formula & space group & experiment & method & calculated band gap [eV] \\
\hline
triclinic Mn$_{2}$OF$_{5}$ & P1 & - & HSE06 & 2.59 \\
monoclinic TeSe$_{2}$ & C2 & - & HSE06 & 1.17 \\
tetragonal Pd$_{2}$SiS$_{4}$ & P4/nmm & - & HSE06 & 1.54 \\
tetragonal lithium hexafluorobismuthate & P4$_{2}$/m & - & r2SCAN & 3.90 \\
KAuTe & Pmma & - & HSE06 & 1.35 \\
tetragonal Ni$_{4}$CaKAs$_{4}$ & P4/mmm & - & r2SCAN+rVV10 & 0.00 \\
thortveitite-type Mn2P2O7 & C2/m & - & HSE06 & 5.33 \\
orthorhombic barium tetraborate & Pmn2$_{1}$ & - & an optimally tuned hybrid with spin-orbit coupling & 10.36 \\
orthorhombic Al$_{2}$ZnCu$_{2}$Se$_{5}$ & C222 & - & HSE06 & 1.98 \\
orthorhombic CeBa$_{3}$Se$_{7}$ & Imm2 & - & HSE06 & 1.76 \\
SnI2 & C2/m & band gap 2.4 eV & HSE06 & 2.17 \\
rhombohedral Lu$_{3}$Li$_{3}$Te$_{2}$O$_{12}$ & R3 & - & HSE06 & 5.11 \\
Cs2KGaAs2 & Ibam & - & HSE06 & 1.40 \\
TiS & R-3m & - & PBE & 0.00 \\
orthorhombic Ir$_{2}$CoW & Cmcm & - & r2SCAN & 0.00 \\
Mg2TiO4 & R-3 & - & r2SCAN & 5.07 \\